Calculated properties

crystal	symmetry	system	method	remark	result
4H-SiC	-	point defect Ni_i, 4H stacking, roughly C3v configuration with charge +2 and electron spin 1	HSE06 hybrid DFT	-	total net spin on carbon atoms 0.50 electrons; total net spin on nickel atoms 1.30 electrons; total net spin on silicon atoms 0.20 electrons
α-quartz SiO2	-	Sn_Si–C_O, +1 charge state, S = 1/2, symmetry close to C1	DD-PBE0 on HSE06 geometries	this charge is never the stable one	total net spin on carbon atoms 0.75 electrons; total net spin on oxygen atoms 0.20 electrons; total net spin on silicon atoms 0.04 electrons; total net spin on tin atoms 0.02 electrons
C	Fd-3m	point defect Cl_C, charge state +2, total spin 1/2, approximate point group C3v	r2SCAN on HSE06 geometries	-	total net spin on carbon atoms 0.81 electrons; total net spin on chlorine atoms 0.19 electrons
β-Si3N4	-	O_N–C_Si, charge state -2, total spin 1/2, N site with CN = 3 (avg. N–Si 1.74 Å), point group ≈ C1	HSE06 hybrid DFT	-	total net spin on carbon atoms 0.70 electrons; total net spin on nitrogen atoms 0.18 electrons; total net spin on oxygen atoms 0.03 electrons; total net spin on silicon atoms 0.09 electrons
diamond cubic Si	Fd-3m	C on Si's site next to a vacancy of Si, charge +1, spin 1/2, about C3v symmetry	r2SCAN on HSE06 geometries	sensitive to the k-mesh	total net spin on carbon atoms 0.51 electrons; total net spin on silicon atoms 0.49 electrons
baddeleyite-type HfO2	-	H_i–C_O, charge state 0, total spin 1/2, O site with CN = 3 (avg. O–Hf 2.08 Å), point group ≈ C1	r2SCAN on HSE06 geometries	this charge is never the stable one	total net spin on carbon atoms 0.68 electrons; total net spin on hydrogen atoms 0.06 electrons; total net spin on hafnium atoms 0.07 electrons; total net spin on oxygen atoms 0.18 electrons